Calculated properties

Pd7SnP2 (space group Fmmm, No. 69), (110) slab, thickness t = 7.9 Å by r2SCAN meta-GGA → density of states within about 0.2 eV of the Fermi level 0.394 states/eV per atom